Calculated properties

compound  space group  system  theory  remark  effective phonon energy (charge +4, along the +4/+3 configuration coordinate) [meV]  relaxation energy (charge +3, from the geometry of charge +4) [eV]  Huang Rhys factor (charge +3, from the geometry of charge +4)  effective phonon energy (charge +3, along the +4/+3 configuration coordinate) [meV]  emission width at 0 K (electron capture at charge +4) [eV]
monoclinic HfO2  P21/c  N on O's site, on the O site with 3 Hf neighbours at a mean 2.08 Å, net spin 1 μB at charge +4 and 0 μB at charge +3, in a metastable form at charge +4  DFT (r2SCAN)  it has rearranged away from the named sites; one charge is never the lowest (negative U); such values missed their lab check  35  1.29  33  33  0.56